Calculated properties

At the r2SCAN meta-GGA level, HfZr2N3 in I4/mmm shows a density of states within about 0.2 eV of the Fermi level of 0.304 states/eV per atom. According to DFT (PBE), the (10-10) hexagonal close-packed yttrium surface (9.3 Å film) has a density of states within about 0.2 eV of the Fermi level of 1.952 states/eV per atom. According to DFT (PBE), the (001) zirconium digermanide surface in Cmcm (9.4 Å film) (remark: doubtful) has a density of states within about 0.2 eV of the Fermi level of 0.357 states/eV per atom. According to r2SCAN meta-GGA, the (100) surface of IrGa3 in P42/mnm (13.0 Å film) has a density of states within about 0.2 eV of the Fermi level of 0.352 states/eV per atom. According to optB88-vdW, the zirconium tin telluride ZrSnTe₄ in P2/m has a density of states within about 0.2 eV of the Fermi level of 0.468 states/eV per atom. At the DFT (PBE) level, the (100) surface of IrCo2 in Immm (3.9 Å film) (remark: doubtful) shows a density of states within about 0.2 eV of the Fermi level of 2.425 states/eV per atom. At the DFT-LDA level, the (101) palladium monosilicide surface in P4/nmm (11.3 Å film) (remark: doubtful) shows a density of states within about 0.2 eV of the Fermi level of 0.373 states/eV per atom. According to DFT (PBEsol), the (010) NiCoGeSi surface in Pmc2₁ (5.8 Å film) has a density of states within about 0.2 eV of the Fermi level of 0.505 states/eV per atom. According to DFT (PBEsol), the (11-20) iron platinum surface in R-3m (4.0 Å film) has a density of states within about 0.2 eV of the Fermi level of 1.254 states/eV per atom, a spin polarisation near the Fermi level of -64.59 % and a largest spin moment on one atom of 3.007 μB. According to DFT (PBE), the (11-20) surface of RuCoAl4 in R-3m (6.1 Å film) has a density of states within about 0.2 eV of the Fermi level of 0.518 states/eV per atom. According to DFT (PBEsol), intermetallic FeCo₂Pd₂ in C2/m has a density of states within about 0.2 eV of the Fermi level of 0.967 states/eV per atom, a spin polarisation near the Fermi level of -71.27 % and a largest spin moment on one atom of 2.833 μB. At the r2SCAN meta-GGA level, intermetallic Ru₅Rh₂ in C2/m shows a density of states within about 0.2 eV of the Fermi level of 1.018 states/eV per atom. At the DFT-LDA level, niobium disulfide in P6₃/mmc shows a density of states within about 0.2 eV of the Fermi level of 0.847 states/eV per atom. At the DFT (PBEsol) level, the (001) surface of Ni in Fm-3m (5.2 Å film) shows a density of states within about 0.2 eV of the Fermi level of 1.617 states/eV per atom, a spin polarisation near the Fermi level of -76.71 % and a largest spin moment on one atom of 0.736 μB. According to PW91, the (001) WGeSi surface in Cmcm (4.6 Å film) has a density of states within about 0.2 eV of the Fermi level of 0.883 states/eV per atom. According to RPBE, In2PSb in P3m1 has a density of states within about 0.2 eV of the Fermi level of 0.045 states/eV per atom. At the DFT (PBE) level, the (001) surface of HfVGe in I4/mmm (7.2 Å film) shows a density of states within about 0.2 eV of the Fermi level of 0.750 states/eV per atom. At the DFT (PBEsol) level, the (001) facet of hafnium molybdenum silicide HfMoSi in Pnma (8.1 Å film) shows a density of states within about 0.2 eV of the Fermi level of 0.608 states/eV per atom. At the DFT (PBE) level, the (100) Pt₂GeSi surface in Pmn2₁ (3.7 Å film) shows a density of states within about 0.2 eV of the Fermi level of 0.498 states/eV per atom. At the PBE+rVV10L level, MoTi₃CN in Imm2 shows a density of states within about 0.2 eV of the Fermi level of 0.485 states/eV per atom. According to r2SCAN meta-GGA, the titanium ruthenium oxide TiRuO₄ in Cmmm has a density of states within about 0.2 eV of the Fermi level of 0.390 states/eV per atom, a spin polarisation near the Fermi level of -91.54 % and a largest spin moment on one atom of 1.150 μB. At the DFT (PBEsol) level, the (11-20) palladium ditelluride surface in P-3m1 (10.1 Å film) shows a density of states within about 0.2 eV of the Fermi level of 0.448 states/eV per atom. According to PBE+D4, a (11-20) film of SrLa (about 12 Å thick) has a density of states within about 0.2 eV of the Fermi level of 1.920 states/eV per atom. According to r2SCAN meta-GGA, the (001) AlMoB MAB phase surface in Cmcm (6.2 Å film) has a density of states within about 0.2 eV of the Fermi level of 0.658 states/eV per atom.